Computed values

## tetragonal lead titanate
GGA-PBE results
remark: doubtful: it relaxed to a cell whose proportions differ from the given one's by over 8%
calculated band-gap energy: 1.9 eV

## CsY2CAs [No. 99], -1% (001) biaxial strain
GGA-PBE results
strain energy per atom: 2.430 meV per atom
average of the two in-plane principal stresses (tension taken as positive): -0.973 GPa